Computed values

bond scission of adsorbed Al(CH3)2F that gives Al(CH3)F* and CH3* on the Al-terminated (100) surface of RuAl by rev-vdW-DF2 (remark: the saddle has no imaginary mode on a rigid slab) => Al-C distance in the transition state (breaking bond) 2.72 Å, net Bader charge on the adsorbate in the transition state -0.50 e, zero-point correction to the forward barrier -0.01 eV
the reaction Al(CH3)3Cl* + ScCl2* → Al(CH3)2Cl* + Sc(CH3)Cl2* on Al/Sc-terminated Al3Sc(111) by rev-vdW-DF2 (remark: the saddle is only one stage's, and another may be higher; DFT didn't follow the whole path) => Al-C distance in the transition state (breaking bond) 3.00 Å, C-Sc distance in the transition state (forming bond) 2.29 Å, magnitude of the transition state's imaginary frequency (rigid slab) 70 cm-1, net Bader charge on the adsorbate in the transition state -0.60 e, zero-point correction to the forward barrier -0.02 eV
the reaction Al(CH3CH(CH2)CH3)(CH2CHCH2)* → Al(CH2CHCH2)* + CH3CH(CH2)CH3* on Al/Ir-terminated IrAl(110) by rev-vdW-DF2 => Al-C distance in the transition state (breaking bond) 2.98 Å, magnitude of the transition state's imaginary frequency (rigid slab) 26 cm-1, net Bader charge on the adsorbate in the transition state 0.62 e, zero-point correction to the forward barrier -0.02 eV
reaction Al(C2H5)3* → Al(C2H5)2* + C2H5* on Al/Ni-terminated NiAl(110) precovered with 6.4 Cl per nm², simulation cell of 0.94 nm² in the surface plane by rev-vdW-DF2 (remark: the layer rearranges into a higher form than its reference, and a lower one may exist; the search may have missed a lower arrangement of the layer) => Al-C distance in the transition state (breaking bond) 2.54 Å, magnitude of the transition state's imaginary frequency (rigid slab) 13 cm-1, net Bader charge on the adsorbate in the transition state -0.02 e, zero-point correction to the forward barrier 0.03 eV
the reaction Al(CH3)2ClF* + TiF3* → Ti(CH3)F3* + Al(CH3)ClF* on Al-terminated Al3Ti(110) by rev-vdW-DF2 => Al-C distance in the transition state (breaking bond) 3.15 Å, C-Ti distance in the transition state (forming bond) 2.16 Å, magnitude of the transition state's imaginary frequency (rigid slab) 102 cm-1, net Bader charge on the adsorbate in the transition state -1.79 e, zero-point correction to the forward barrier -0.01 eV
bond scission of adsorbed Al(CH3)ClI that gives AlClI* and CH3* on the Al-terminated (110) surface of Al3Ta by rev-vdW-DF2 (remark: the saddle has no imaginary mode on a rigid slab) => Al-C distance in the transition state (breaking bond) 3.58 Å, net Bader charge on the adsorbate in the transition state -1.29 e, zero-point correction to the forward barrier -0.03 eV
scission of surface-bound Al(CH3)3Cl into surface-bound Al(CH3)2Cl and CH3 on the Al/Rh termination of RhAl(110) by rev-vdW-DF2 => Al-C distance in the transition state (breaking bond) 2.95 Å, magnitude of the transition state's imaginary frequency (rigid slab) 31 cm-1, net Bader charge on the adsorbate in the transition state -0.50 e, zero-point correction to the forward barrier 0.00 eV
the reaction Al(CH3CH(CH2)CH3)3Cl* + Cu* → Al(CH3CH(CH2)CH3)2Cl* + Cu(CH3CH(CH2)CH3)* on Al-terminated θ-CuAl2(001) by rev-vdW-DF2 (remark: the saddle is only one stage's, and another may be higher; DFT didn't follow the whole path; the saddle is mainly another motion than the bond's breaking) => Al-C distance in the transition state (breaking bond) 2.58 Å, C-Cu distance in the transition state (forming bond) 1.97 Å, magnitude of the transition state's imaginary frequency (rigid slab) 60 cm-1, net Bader charge on the adsorbate in the transition state -1.07 e, zero-point correction to the forward barrier 0.01 eV
scission of surface-bound Al(C2H5)F into surface-bound AlF and C2H5 on the Al/Co termination of CoAl(110) by rev-vdW-DF2 => Al-C distance in the transition state (breaking bond) 2.39 Å, magnitude of the transition state's imaginary frequency (rigid slab) 80 cm-1, net Bader charge on the adsorbate in the transition state 0.50 e, zero-point correction to the forward barrier -0.02 eV
the reaction Al(CH3)2Cl2* + TiCl3* → Ti(CH3)Cl3* + Al(CH3)Cl2* on Al-terminated γ-TiAl(110) by rev-vdW-DF2 (remark: the saddle is only one stage's, and another may be higher; DFT didn't follow the whole path; the saddle is mainly another motion than the bond's breaking) => Al-C distance in the transition state (breaking bond) 2.05 Å, C-Ti distance in the transition state (forming bond) 2.48 Å, magnitude of the transition state's imaginary frequency (rigid slab) 55 cm-1, net Bader charge on the adsorbate in the transition state -1.83 e, zero-point correction to the forward barrier 0.02 eV